Within hybrid DFT (HSE06), an O vacancy with added NH near the interface of amorphous Al₂O₃ on amorphous InGaZnO₄ (6.4 Å deep in a-InGaZnO₄, measured from interface 1) (remark: one site in one model; the passivant doesn't stay bonded at the defect; this method missed its lab check) is found to have an isotropic N-14 hyperfine coupling constant of the atom with the largest spin density, charge state +4 of 13.8 MHz. The band of the C-O stretch of CO bonded to Mo (the higher in wavenumber of 2 such; one mode per cell) at the reacting site after the step Mo(CO)6 → Mo(CO)5* + CO on hydroxylated monoclinic HfO₂(1̄11) with terminal and bridging OH densities of 2.3 and 2.3 nm⁻² respectively (cell area 1.3 nm²) was studied in r2SCAN+rVV10 (remark: not checked against measurements; the product may have lower forms), where its infrared intensity I⊥ (per cell, field perpendicular to the surface plane) equals 160 km/mol. [Rh(H₂O)₆]³⁺ in aqueous solution (octahedral, spin multiplicity 1) was studied in B3LYP-D4/C-PCM with no outer waters, where its maximum harmonic frequency ω_max equals 3750 cm⁻¹. the reaction Sc(acac)3(g) + 3 [AlCl3]2(g) + 6 H2(g) → Al3Sc(s) + 3 Al(acac)Cl2(g) + 12 HCl(g) (acac: acetylacetonate) was studied in optB88-vdW//rev-vdW-DF2 (remark: this method missed its lab check, putting depositions too far uphill), where its ΔE_elec of reaction equals 14.24 eV, its reaction free energy ΔG(T = 200 °C, pi = 1 bar for each gas) equals 10.62 eV, its reaction free energy ΔG(T = 300 °C, pi = 1 bar for each gas) equals 9.88 eV and its reaction free energy ΔG(T = 400 °C, pi = 1 bar for each gas) equals 9.16 eV. Within CCSD(T)//ωB97X-D3(BJ), the gas-phase dissociative electron attachment e⁻ + MeOCH2CH2OMe → CH3OCH2CH2OCH2 + H⁻ (parent molecule: 1,2-dimethoxyethane) (remark: not checked against measurements) is found to have a thermodynamic threshold (T = 0 K) of 3.38 eV. The reaction O-H* + HfCpCl3 → O-Hf(C5H5)Cl2* + HCl (HfCpCl3 = trichloro(cyclopentadienyl)hafnium) on amorphous SiO2 with 4.1 OH per nm² (1.45 nm² cell, gas at 10 Pa) was studied in transition-state theory on r2SCAN+rVV10 (remark: this method missed its lab check on sticking probabilities; a lower path may exist; one patch of a glass that a learned potential made; the slab has a lower form), where its log10 of the net turnover frequency in s⁻¹ at 150 °C, neglecting competing reactions equals 2.9, its log10 of the net turnover frequency in s⁻¹ at 250 °C, neglecting competing reactions equals 1.9, its log10 of the net turnover frequency in s⁻¹ at 350 °C, neglecting competing reactions equals 1.2 and its log10 of the net turnover frequency in s⁻¹ at 450 °C, neglecting competing reactions equals 0.7. Within DFT (r2SCAN), S substituting for Al at the coincidence interface of Al3Sc(111) with Si-terminated 3C-SiC(111) (one solute atom per 1.16 nm², matched at 4:13 surface cells, rotated by 13.9°, SiC strained by 4.1% and 4.1%) (remark: not checked against measurements; an idealized interface, with no sites tried inside the SiC; the conductor would break within itself first) is found to have a free-surface segregation energy (substitutional, bulk Al₃Sc reference, solute on the Al₃Sc fracture face, negative = binding) of -1.86 eV. the adsorbate reaction HCl* + O* ⟶ OH* + Cl* on the (111) surface of rhodium was studied in rev-vdW-DF2 (remark: not checked against measurements), where its energy change of the surface reaction, each species adsorbed on its own equals -1.23 eV. the gas-phase ion-pair formation e⁻ + MoO(NMe2)2 → Mo(NMe2)2⁺ + O⁻ + e⁻ was studied in r2SCAN-D4//ωB97X-D3(BJ) (remark: not checked against measurements), where its thermodynamic threshold (T = 0 K) equals 10.99 eV. amidinate ligand loss Al(Me-amd)(C₂H₅)₂* → Al(C₂H₅)₂* + Me-amd* on mixed Al/Ni-terminated NiAl(110) (Me-amd: N,N'-dimethylacetamidinate) was studied in RPBE//rev-vdW-DF2, where its transition-state energy relative to the gas-phase reactant equals 0.82 eV. Within r2SCAN+rVV10//rev-vdW-DF2, the formation of CH₃CCH₂* and an adsorbed nitrogen atom from CH₃C(CH₂)N* on nitrogen-terminated ε-TaN(101̄1) (remark: the same calculation in rev-vdW-DF2 missed its lab check) is found to have a forward activation barrier from the adsorbed reactant of 1.79 eV. Mn impurity at the hcp Ru (112̄1)[11̄00] symmetric tilt GB (on Ru sites, solute coverage 1.19 atoms/nm²) was studied in LDA + Landauer transport (remark: the same calculation in r2SCAN missed its lab check on pure metals' clean boundaries; the functionals differ widely on the added resistance; what a magnetic solute adds depends strongly on the functional; may not be converged), where its spin-resolved specific resistance (spin up) equals 0.832 fΩ m² and its spin-down resistance-area product equals 0.853 fΩ m². Within RPBE, an O vacancy near the interface of amorphous HfO2 on amorphous SiO2 (0.3 Å into the amorphous HfO2 from interface 1, total charge 0, reaction: the O vacancy + H2 → 2 H on its cations) (remark: one path at one site in one model; the H2 is bound to the site; not checked against measurements) is found to have a reverse activation energy of 1.23 eV. the Σ75 (7-51)[11-2] symmetric tilt grain boundary in CsCl-type IrAl was studied in LAK + Landauer transport (remark: the same calculation in r2SCAN missed its lab check on pure metals' clean boundaries; may not be converged), where its specific resistance equals 8.78 fΩ m², its average electron reflection coefficient equals 71.3 % and its Landauer conductance divided by cross-sectional area equals 0.08119 ×10¹⁵ S/m². Within RPBE on rescaled r2SCAN geometries, a freestanding 1.09 nm (110) film of iridium (Ir) (Fm3̄m, #225) (8 atomic layers thick, top surface covered by an ordered fluorine overlayer at 9.5 atoms nm⁻², T = 300 K, current ∥ [001]) (remark: not checked against measurements; functionals differ widely on its moments; for the clean film: a lower magnetic state may have been missed) is found to have a ballistic conductance relative to the clean film along the same crystal direction of 0.633. Within transition-state theory on HSE06-D3(BJ)//r2SCAN+rVV10, the reaction Mo(CO)6 → Mo(CO)5* + CO at a full inhibitor layer of butyltrihydroxysilane (bound by Si(nBu)(OH)3 + NH2* → SiC4H11O3* + NH3; 3.4 per nm²) on amorphous Si3N4 with 4.3 NH2 and 4.3 NH per nm² (1.16 nm² cell, gas at 10 Pa) (remark: not checked against measurements; from a constrained structure, not a true saddle; its edge-sharing tetrahedra may be unusually reactive; one patch of a glass that a learned potential made; the slab has a lower form; with estimated vibrations) is found to have a base-10 logarithm of the unimolecular rate constant from the adsorbed state in s⁻¹ at 250 °C of -30.7.